{"formula": "Ta2W9Mo", "case": "(10-10) film, about 8 Å thick ({211} on the underlying cubic axes), with Nb for the outermost W", "xc": "HSE06", "theoretical VBM–CBM gap [eV]": 0.00}
{"formula": "TiPd12Sn3", "sg": "P4/mmm", "xc": "GGA-PBEsol", "density of states within about 0.4 eV of the Fermi energy [states/eV per atom]": 0.339}
{"formula": "ordered Hf0.5Ti0.5NiSi0.5Ge0.5", "sg": "No. 8", "xc": "mBEEF", "remark": "doubtful: it includes the strain energy of another functional's geometry", "mixing enthalpy with respect to R3m HfTiNi2Si2 and R3m HfTiNi2Ge2 [meV/atom]": -0.167}
{"formula": "titanium indium oxide Ti6In2O", "sg": "No. 164", "case": "(10-10) surface plane, 5.1 Å slab", "xc": "LDA", "density of states within about 0.2 eV of the Fermi energy [states/eV per atom]": 1.658}
{"formula": "Ti-Au compound TiAu9", "sg": "No. 12", "case": "(010) surface plane, 8.0 Å slab", "xc": "r²SCAN", "specific surface energy [J/m^2]": 1.26}
{"formula": "YRuSi", "sg": "Pnma", "case": "(010) surface, 8.6 Å film", "xc": "BEEF-vdW", "density of states within about 0.2 eV of the Fermi energy [states/eV per atom]": 0.739}
{"formula": "calcium thallium nitride Ca3TlN", "sg": "No. 221", "case": "Ca-site Na (Na_{Ca}), 1 out of 24", "xc": "optB88-vdW", "remark": "doubtful", "density of states within about 0.4 eV of the Fermi energy [states/eV per atom]": 0.682}
{"formula": "yttrium platinum aluminum germanide Y2Pt3AlGe4", "sg": "No. 115", "case": "Ge-site Pb (Pb_{Ge}) (site 3 of 3), 1 out of 16", "xc": "AM05", "density of states within about 0.4 eV of the Fermi energy [states/eV per atom]": 0.306}